Simulation summary

Q: What does r2SCAN+U give for SrFeF4 (C2/c, monoclinic)?
A: The magnetization M is 0.67 μ_B/atom.

Task: estimate the r2SCAN+rVV10 result for alpha-Nb3Br8.
Answer: magnetization M 0.00 μ_B/atom

Task: estimate the DFT (r2SCAN) result for NaLiZn2F8 (C2/m).
Answer: magnetization M 0.00 μ_B/atom

Q: What does r2SCAN+rVV10 give for Sr2MnSbSe5 (Cmc21, orthorhombic)?
A: The magnetization M is 0.45 μ_B/atom.

Task: estimate the DFT (r2SCAN) result for Am2Sn2O7 (Fd-3m, cubic).
Answer: magnetization M 1.09 μ_B/atom

Task: estimate the DFT (r2SCAN) result for AgAuF7 (Pnma, orthorhombic).
Answer: magnetization M 0.00 μ_B/atom

Task: estimate the DFT (r2SCAN) result for FeInUS3 (Cmcm, orthorhombic).
Answer: magnetization M 0.17 μ_B/atom

Q: What does r2SCAN+U give for Li4FeSnO6 (C2, monoclinic)?
A: The magnetization M is 0.00 μ_B/atom.

Task: estimate the r2SCAN+U result for Ag2NiMnO4 (P2/m, monoclinic).
Answer: magnetization M 0.00 μ_B/atom

Q: What does r2SCAN+U give for Na2FePdO4 (P2/m, monoclinic)?
A: The magnetization M is 0.00 μ_B/atom.

Task: estimate the r2SCAN+rVV10 result for CsCuAmS3 (Cmcm, orthorhombic).
Answer: magnetization M 0.83 μ_B/atom

Q: What does DFT (r2SCAN) give for ordered Hf0.5Ti0.5Mn (P4/mmm, tetragonal)?
A: The magnetization M is 0.95 μ_B/atom.